Simulation summary

gaseous Rh(MeCp)(C2H4), name: (ethylene)(methylcyclopentadienyl)rhodium
functional: ωB97M-V//ωB97X-D3(BJ)
change in cation energy upon geometry optimization from the neutral structure: -0.39 eV
energy change on structural relaxation of the anion after vertical electron attachment: -0.35 eV

gaseous ScH(NHMe)2, name: hydridobis(methylamido)scandium
functional: ωB97M-V//ωB97X-D3(BJ)
change in cation energy upon geometry optimization from the neutral structure (cation rearranges): -2.24 eV

gaseous GaMe2Br, name: bromodimethylgallium
functional: ωB97M-V//ωB97X-D3(BJ)
change in cation energy upon geometry optimization from the neutral structure: -0.44 eV

gaseous SnH(SiH3), name: hydrido(silyl)tin
functional: ωB97M-V//ωB97X-D3(BJ)
change in cation energy upon geometry optimization from the neutral structure (cation rearranges): -1.11 eV
energy change on structural relaxation of the anion after vertical electron attachment: -0.08 eV

gaseous TeMe(SiH3), name: methyl(silyl)tellurium
functional: ωB97M-V//ωB97X-D3(BJ)
change in cation energy upon geometry optimization from the neutral structure: -0.17 eV

gaseous NbFCl4, name: tetrachlorofluoroniobium
functional: ωB97M-V//ωB97X-D3(BJ)
change in cation energy upon geometry optimization from the neutral structure: -1.09 eV
energy change on structural relaxation of the anion after vertical electron attachment: -0.77 eV

gaseous GeCl(OH)2, name: chlorodihydroxogermanium
functional: ωB97M-V//ωB97X-D3(BJ)
change in cation energy upon geometry optimization from the neutral structure: -1.29 eV
energy change on structural relaxation of the anion after vertical electron attachment: -1.05 eV

gaseous CoI2, name: cobalt diiodide
functional: ωB97M-V//ωB97X-D3(BJ)
remark: a ground state's spin is unsure
change in cation energy upon geometry optimization from the neutral structure: 0.00 eV

gaseous Al(SH)2, name: bis(sulfanyl)aluminium
functional: ωB97M-V//ωB97X-D3(BJ)
change in cation energy upon geometry optimization from the neutral structure: -0.86 eV
energy change on structural relaxation of the anion after vertical electron attachment: -0.46 eV

gaseous Me2NNH2, name: 1,1-dimethylhydrazine
functional: ωB97M-V//ωB97X-D3(BJ)
change in cation energy upon geometry optimization from the neutral structure: -1.62 eV

gaseous CoFCl2, name: dichlorofluorocobalt
functional: ωB97M-V//ωB97X-D3(BJ)
change in cation energy upon geometry optimization from the neutral structure (cation rearranges): -1.06 eV
energy change on structural relaxation of the anion after vertical electron attachment: -0.39 eV

gaseous WF6(SMe2), name: (dimethyl sulfide)hexafluorotungsten
functional: ωB97M-V//ωB97X-D3(BJ)
cation total energy change from the neutral's equilibrium geometry to its own (a weakly bound complex of fragments): -1.91 eV
ΔE for relaxation of the anion from the neutral geometry to a weakly bound fragment complex: -1.19 eV

gaseous Te(iPr)F, name: fluoro(isopropyl)tellurium
functional: ωB97M-V//ωB97X-D3(BJ)
change in cation energy upon geometry optimization from the neutral structure: -0.08 eV
energy change on structural relaxation of the anion after vertical electron attachment: -0.75 eV

gaseous NF2Cl, name: chlorodifluoroamine
functional: ωB97M-V//ωB97X-D3(BJ)
change in cation energy upon geometry optimization from the neutral structure: -0.93 eV

gaseous SiH3, name: silyl radical
functional: ωB97M-V//ωB97X-D3(BJ)
change in cation energy upon geometry optimization from the neutral structure: -0.77 eV
energy change on structural relaxation of the anion after vertical electron attachment: -0.45 eV

gaseous TaFCl2, name: dichlorofluorotantalum
functional: ωB97M-V//ωB97X-D3(BJ)
remark: a ground state's spin is unsure; spin-contaminated
change in cation energy upon geometry optimization from the neutral structure: -0.12 eV
energy change on structural relaxation of the anion after vertical electron attachment: -0.14 eV